First-principles data

WMoO6 (space group P212121) (element: O) was studied in r2SCAN meta-GGA, where its average O 1s screening shift equals 1.09 eV.